Computed values

formula; space group; case; functional; remark; vertical emission energy if radiative (electron capture at charge +3) [eV]; vertical photoionization energy (electron release from charge +2) [eV]
monoclinic hafnium(IV) oxide; P2₁/c, no. 14; O-site Te, on O bonded to 4 Hf at 2.20 Å on average, magnetization 1 μB per cell at charge +3 and 0 μB per cell at charge +2, not the lowest-energy form at charge +2; DFT (r2SCAN); "it has rearranged away from the named sites; one charge is never the lowest (negative U); such energies were too low in their lab check"; 1.68; 4.01